Calculated properties

1. TiPdSi (P4/nmm): HSE06 hybrid DFT (remark: doubtful: it includes the strain energy of another functional's geometry) E_form -0.5 eV per atom
2. Mn2IrCo2PdGa2 (P-4m2, No. 115), (001) in-plane biaxial strain of -1.2%: r2SCAN meta-GGA strain component in the direction normal to (001) 1.691 %
3. Mg7Sn intermetallic (P-6m2, No. 187): MACE-MPA-0 (machine-learned potential) volume per atom 23 Å³/atom
4. Co2Ag2Rh3 (Cm), on the lattice of Co2Ag2Cu3: DFT (PBEsol) magnetization M 0.6 Bohr magnetons per atom
5. TiTaW4 intermetallic (F-43m, No. 216): DFT-LDA density of states within about 0.2 eV of the Fermi energy 0.559 states/eV per atom
6. Lu2ScCuO6 (P-1): DFT (PBEsol) theoretical direct band gap 0.699 eV
7. beta′-TaRu, ε_[001] = +1.5%, uniaxial: SCAN reflectance (589 nm) 51.80 %, RI at 589 nm 4.090, imaginary part of the refractive index at 589 nm 2.835, RI at 193 nm 1.822, imaginary part of the refractive index at 193 nm 3.247
8. SnGeSeTe (R3m, No. 160): MACE-MPA-0 (machine-learned potential) arithmetic mean of the Voigt and Reuss shear moduli 13.57 GPa, isotropic Young's modulus in the Voigt–Reuss–Hill (VRH) scheme 35.12 GPa, elastic constant C11 64.09 GPa, elastic constant C12 20.16 GPa, elastic constant C13 22.02 GPa, elastic constant C33 26.05 GPa
9. VZnGa2 intermetallic (I-4m2, No. 119), ε_[001] = -1.2%, uniaxial: PET-MAD-S 1.6 (machine-learned potential) volume per atom 14 Å³/atom
10. C5H5ClIAs (P21/m, No. 11), pressurized to 1 GPa: r2SCAN meta-GGA (remark: doubtful) hole conductivity effective mass (directional harmonic mean) 2.581 m_e
11. CdMg4S2Se3 (I-4m2): r2SCAN-L E_form -1.3 eV per atom
12. Nb2WSiGe5 (C2, No. 5): DFT (PBEsol) volume per atom 15 Å³/atom
13. URuGa5 intermetallic (P4/mmm, No. 123): r2SCAN meta-GGA (remark: not the ground state; doubtful) volume per atom 18 Å³/atom
14. BaSb3 (barium antimonide) (P21/c, No. 14), (001) in-plane biaxial strain of -3.6%: HSE06 hybrid DFT theoretical direct band gap 1.000 eV, energy relative to the unstrained structure 13.53 meV atom⁻¹, mean in-plane stress σ∥ (positive = tensile) -1.654 GPa
15. Zr6FeBi2 (P-62m): SevenNet-0 (machine-learned potential) E_form -0.3 eV per atom
16. GeWF6 (R-3): DFT (PBEsol) (remark: without LO-TO splitting) highest optical phonon frequency at Γ 558 cm^-1
17. WNi8 intermetallic (I4/mmm, No. 139), ε_[100] = -2.4%, uniaxial: r2SCAN meta-GGA density of states within about 0.2 eV of the Fermi energy 1.173 states/eV per atom, energy relative to the unstrained structure 5.894 meV atom⁻¹, axial stress under uniaxial loading (tensile positive) -7.653 GPa
18. Ti4VGa3 intermetallic (I4/mmm, No. 139): r2SCAN meta-GGA compression modulus 136 GPa
19. Ti3MoAl2 (P-3m1): HSE06 hybrid DFT (remark: doubtful: it includes the strain energy of another functional's geometry) E_form -0.4 eV per atom
20. Y2Mn3FeSi4 (P-4m2): EV93 density of states within about 0.2 eV of the Fermi energy 0.513 states/eV per atom, degree of spin polarisation around EF -20.76 %, largest local spin magnetic moment μ_spin 2.153 μB
21. Fe5PdNi6 intermetallic (Cmmm, No. 65), ε_[100] = -4.5%, uniaxial: DFT-LDA density of states within about 0.4 eV of the Fermi energy 0.965 states/eV per atom, degree of spin polarisation around EF -35.28 %, largest local spin magnetic moment μ_spin 2.683 μB
22. HfTiNi2Si2 (R3m), -1.5% biaxial strain in the (0001) plane: r2SCAN meta-GGA theoretical direct band gap 1.217 eV
23. Rb2LiI3Br6 (C2/m, No. 12): PBEsol+D3(BJ) (remark: doubtful: it relaxed to a cell whose proportions differ from the given one's by over 8%) E_form -1.3 eV per atom
24. ditungsten carbide (W2C) (P-31m, No. 162): AM05 volume per atom 12 Å³/atom